PBE+D3(BJ) gives Ti3O4Te2 [P-3m1] a formation enthalpy of -1.99 eV/atom.